crystal	space group	case	theory	remark	top optical phonon [cm-1]
Ba6NaCd2In3	#71	(010) biaxial strain, ε = +2%	r2SCAN	without LO-TO splitting	121